CaNi2Al3 (#191); r2SCAN; density: 4.09 g/cm^3; cohesive energy: 4.17 eV per atom; N(EF): 0.629 per eV per atom
AgCd2InS4 (#8); r2SCAN; density: 4.77 g/cm^3; ΔE vs. competing phases: 24 meV/atom; cohesive energy: 3.07 eV per atom